According to r2SCAN meta-GGA, ordered Sr2.5Ca0.5Mg2 in P4/mmm, No. 123 has a formation energy of -0.03 eV/atom.

According to GFN1-xTB (tight binding), ordered Ge0.375Si0.625 in Pmm2, No. 25 has a volume of 22.8 Å³/atom.

At the DFT-LDA level, Kr in P63/mmc, No. 194 (remark: without LO-TO splitting) shows a highest zone-center phonon frequency of 65 cm-1.

According to MS-PBEl, Cd11 Mn3 in C2/m, No. 12 (remark: doubtful: it includes the strain energy of another functional's geometry) has a formation energy of 0.10 eV/atom.

According to PET-OMat-S (machine-learned potential), Cl4 Pb1 Rb2 in C2/m, No. 12 (remark: doubtful: it relaxed to a cell whose proportions differ from the given one's by over 8%) has a lowest optical phonon at the zone centre (negative if imaginary) of 38.94 cm⁻¹.

According to r2SCAN-L, In1 Mn1 Pt6 in P4/mmm, No. 123 has a reflectance at 589 nm of 61.88 %, a refractive index at 589 nm of 3.745, an extinction coefficient at 589 nm of 4.096, a refractive index at 193 nm of 1.588 and an extinction coefficient at 193 nm of 1.753.

At the DFT-LDA level, Pt1 Ru1 Ti1 Zn1 in I-4m2, No. 119 (on the lattice of TiCoPtZn) shows a theoretical band gap of 0.00 eV.

According to HSEsol, Al1 Cu1 Pt1 Ru1 in F-43m, No. 216 (remark: doubtful) has a volume of 13.7 Å³/atom.

According to DFT (PBEsol), inverse trirutile WV2O6 (-1.5% uniaxial strain along [100]) has a net magnetic moment of 0.40 μB/atom.

At the DFT (PBEsol) level, Ca2 S6 Sn1 Zr1 in P21/c, No. 14 (-0.8% biaxial strain in the (001) plane) shows a mean electron effective mass of 0.52 m_e.

At the MVS level, ScZr2Au3Al3 in Amm2 shows a theoretical band gap of 0.00 eV.

At the HSE06+D3 level, C16H10ZnN4O2 in P-1 (at 2 GPa) shows a theoretical band gap of 3.30 eV.

At the PET-MAD-S 1.6 (machine-learned potential) level, Cs1 Na2 Rb1 S1 Se1 in Amm2, No. 38 shows a bulk modulus of 22 GPa.

At the HSE06 hybrid DFT level, As4 Ba3 Bi1 in Immm, No. 71 (+1.5% uniaxial strain along [001]) shows an energy relative to the unstrained cell of 1.072 meV/atom and a uniaxial stress, positive in tension of 0.716 GPa.

At the r2SCAN+SOC level, Mo3 S2 Se2 Te2 in Cm, No. 8 (at 3 GPa) shows a hole mass (harmonic mean over directions) of 0.848 m_e.

According to PET-OMat-S (machine-learned potential), MgGeSi2N4 in I-4 (remark: without LO-TO splitting) has a highest zone-center phonon frequency of 870 cm-1.

According to HSE06 hybrid DFT, Ge1 In2 O6 Zn1 in R3, No. 146 has a volume of 11.2 Å³/atom.

At the DFT (PBEsol) level, Al2 Cu1 Ni2 Pt1 in Amm2, No. 38 shows an elastic Debye temperature of 403.8 K.

At the rVV10 level, Mo1 Pd1 Se6 Zr1 in P3m1, No. 156 shows a volume of 23.0 Å³/atom.

At the MACE-MPA-0 (machine-learned potential) level, Al1 Ge2 Ni7 in I4/mmm, No. 139 (+1.5% biaxial strain in the (001) plane) shows an energy relative to the unstrained cell of 1.677 meV/atom and a mean in-plane stress, positive in tension of 1.365 GPa.

At the MACE-MPA-0 (machine-learned potential) level, Mo1 N6 W5 in P3m1, No. 156 shows a bulk modulus of 190 GPa.

At the DFT (PBEsol) level, Se7 Si5 in C2/m, No. 12 shows a formation energy of -0.16 eV/atom.

According to r2SCAN+rVV10, Pb2 S5 Se3 W2 in P3m1, No. 156 (at 2 GPa) (remark: doubtful: two programs disagree under rev-vdW-DF2) has a lattice constant c of 23.49 Å.

According to DFT (PBEsol), elpasolite Cs2AgBiBr6 (at 1.5 GPa) has a mean electronic relative permittivity of 5.734, a long-wavelength refractive index (mean over directions) of 2.395 and a birefringence (extraordinary less ordinary index) of 0.000.